{"compound": "germanium (Ge)", "system": "Mn substitutional (MnGe), at the measured lattice, charge -2, spin 5/2, about Td symmetry, nucleus: Ge with 4 Ge at 2.43 to 2.46 Å, 3.99 Å from the atom with the most spin, mean of 12 alike", "method": "PBEsol on HSE06 geometries", "remark": "the isotropic part lacks core polarization", "⁷³Ge Fermi contact hyperfine interaction [MHz]": -3.99, "⁷³Ge anisotropic hf coupling A_aniso (A∥ = A_iso + 2A_aniso) [MHz]": -0.14}